r²SCAN gives SrCu4SbP2 (space group P4/mmm) a 400–700 nm absorption cross section per volume of a sphere in water in the small-particle limit of 20 μm²/μm³ and a 700–1350 nm absorption cross section per volume of a sphere in water in the small-particle limit of 11 μm²/μm³.
r²SCAN gives In3Sn (space group I4/mmm) a 400–700 nm absorption cross section per volume of a sphere in water in the small-particle limit of 4.2 μm²/μm³ and a 700–1350 nm absorption cross section per volume of a sphere in water in the small-particle limit of 1.3 μm²/μm³.
r²SCAN predicts that AgZn (space group Cm) has a 400–700 nm absorption cross section per volume of a sphere in water in the small-particle limit of 15 μm²/μm³ and a 700–1350 nm absorption cross section per volume of a sphere in water in the small-particle limit of 2.0 μm²/μm³.
r²SCAN predicts that Fe3Si (space group Pm-3m) has a 400–700 nm absorption cross section per volume of a sphere in water in the small-particle limit of 17 μm²/μm³ and a 700–1350 nm absorption cross section per volume of a sphere in water in the small-particle limit of 5.3 μm²/μm³.